DFT results

Formula	Symmetry	Case	Functional	Remark	Result
KIrS₂	P3̄m1	-	HSE	-	calculated smallest direct gap 2.543 eV; hole mass (harmonic mean over directions) 0.943 m_e
CsMg₄Sb₃	P4/mmm	at a pressure of 2 GPa	HISS+SOC	without LO-TO splitting	highest zone-center phonon frequency 294 cm⁻¹